DFT results

formula, case, theory, remark, net s spin on the atom (in its PAW sphere) [electrons], net p spin on the atom (in its PAW sphere) [electrons], net d spin on the atom (in its PAW sphere) [electrons]
amorphous InGaZnO4 (cooled at 270 K/ps), "In atom (neighbours O at 2.06, 2.07, 2.09, 2.18 and 2.46 Å; nearest metal In at 3.15 Å; 2.09 Å from the defect) at an O vacancy (charge +1; the missing O was bonded to 2 In and 1 Ga; nearest metals In at 2.0 Å, In at 2.1 Å, Ga at 2.3 Å, Ga at 3.5 Å and In at 3.8 Å)", LAK on r2SCAN geometries, a learned potential made the glass; this form is never the stable one in HSE06, 0.006, 0.004, 0.004